Simulation summary

r²SCAN run on Ni at the Σ5 (210)[001] symmetric tilt grain boundary in fcc Cu, substituting for Cu 2.6 Å from the boundary plane, one solute atom per 0.86 nm² (remark: this method missed its lab check) finished: segregation energy from a substitutional site in bulk Cu (negative if bound) = 0.05 eV